Compound  Space group  Case  Functional  Remark  Result
CuPt-ordered GaInP2  -  +1.5% biaxial strain in the (0001) plane  GFN1-xTB (tight binding)  -  lowest optical phonon frequency at Γ (imaginary shown as negative) 54.95 1/cm
GaInN2  P3m1  -  LDA  -  unit-cell parameter a 3.324 Å; unit-cell parameter c 5.460 Å; ρ 6.755 g/cm³; nearest-neighbor distance averaged over all atoms 1.977 Å
Ge2MoSi4W2  Cm  -4.5% uniaxial strain along [010]  GGA-PBEsol  -  calculated band gap 0.00 eV
FeMnNi6  P4/mmm  +1.2% biaxial strain in the (001) plane  GGA-PBE  -  magnetic moment per atom 1.24 μB per atom
NiPt  R-3m  -1.2% uniaxial strain along [0001]  GGA-PBEsol  -  volume per atom 12.9 Å3/atom
MgSn3  Cmmm  on the lattice of MgIn3  GGA-PBEsol  -  nearest-neighbor distance averaged over all atoms 3.207 Å; average distance from the Sn site to its 12 nearest neighbors 3.237 Å
Co3AlB  Pm-3m  -  MS2  doubtful  volume per atom 10.6 Å3/atom
BiLi2NbO6  Fm-3m  -  r²SCAN  -  volume per atom 12.9 Å3/atom